{"formula": "gaseous TiCl(OH)2", "case": "name: chlorodihydroxotitanium", "xc": "ωB97M-V//ωB97X-D3(BJ)", "ΔE for cation relaxation from the neutral equilibrium structure [eV]": -0.34}